- bixbyite indium oxide, nearest-neighbor Mg$_{\mathrm{In}}$–F$_{\mathrm{i}}$ pair, charge -1, spin 1/2, on the In site with 6 O at a mean 2.18 Å, about C1 symmetry, nucleus: In with 5 O at 2.12 to 2.20 Å and 1 F at 2.13 Å, 3.11 Å from the atom with the most spin: r2SCAN on HSE06 geometries (remark: a lower, rearranged state exists; the isotropic part lacks core polarization) indium-115 isotropic HFC constant -13.5 MHz, ¹¹⁵In anisotropic HF coupling A$_{aniso}$ (A∥ = A$_{iso}$ + 2A_aniso) -0.31 MHz
- zinc-blende indium phosphide, In$_{\mathrm{P}}$ defect, charge 0, spin 1, about C3v symmetry, nucleus: In with 4 In at 2.65 to 2.79 Å, part of the defect and with the most spin: r2SCAN on HSE06 geometries (remark: the isotropic part lacks core polarization; in a test radical the isotropic part was over 25% off the all-electron value) indium-115 isotropic HFC constant -211 MHz, ¹¹⁵In anisotropic HF coupling A$_{aniso}$ (A∥ = A$_{iso}$ + 2A_aniso) -72.5 MHz
- monoclinic HfO2 (P21/c), In on Hf's site next to interstitial Li, charge -1, spin 1/2, about C1 symmetry, nucleus: In with 7 O at 2.14 to 2.42 Å and 1 Li at 2.42 Å, part of the defect, 4.95 Å from the atom with the most spin: r2SCAN on HSE06 geometries (remark: this charge is never the stable one; the isotropic part lacks core polarization) indium-115 isotropic HFC constant 21.9 MHz, ¹¹⁵In anisotropic HF coupling A$_{aniso}$ (A∥ = A$_{iso}$ + 2A_aniso) 0.07 MHz
- IGZO (P2/m), Re$_{\mathrm{Ga}}$ defect, Ga and Zn ordered in rows, charge +2, spin 1, about Cs symmetry, nucleus: In with 6 O at 2.15 to 2.31 Å, 3.69 Å from the atom with the most spin: DD-PBE0 on HSE06 geometries (remark: the isotropic part lacks core polarization) indium-115 isotropic HFC constant 22.7 MHz, ¹¹⁵In anisotropic HF coupling A$_{aniso}$ (A∥ = A$_{iso}$ + 2A_aniso) 1.97 MHz